Simulation summary

Crystal & Symmetry & Theory & Remark & E$_f$ [eV/atom] \\
\hline
Ga$_2$ZnCu$_9$ & P4/mmm & vdW-DF-C09 & doubtful: it includes the strain energy of another functional's geometry & -0.09 \\
Cs2Sr2PAs & P4mm & HSE06 & - & -0.85 \\